1. Al2Ga2Re3Si4Tc (space group P4mm, tetragonal): HSE06 hybrid DFT computed E_gap 0.8 eV
2. GaReSi (space group P4/nmm, tetragonal): r2SCAN meta-GGA mean atomic volume 14 Å^3/atom